Computed values

hydroxylated α-cristobalite SiO2(101) (single silanols, 4.9 OH/nm²), band of the symmetric C-H stretch of CH3 bonded to Al (3 modes per cell) at the reacting site after the step O-SiMe3* + [AlMe2(OiPr)]2 → O-Al2Me3(OiPr)2* + SiMe4 (earlier: SiMe3(NMe2) binds at O-H and loses NMe2 as HNMe2), cell area 1.6 nm² by r2SCAN+rVV10 (remark: such values missed their lab check in r2SCAN+rVV10; the product may have lower forms) => harmonic wave number of the lowest-energy mode in the band 2979 cm⁻¹, harmonic wavenumber of the highest mode in the band 2991 cm⁻¹, harmonic frequency (E ⊥ surface) 2990 cm⁻¹, harmonic wavenumber ν̃ probed by an in-plane electric field 2983 cm⁻¹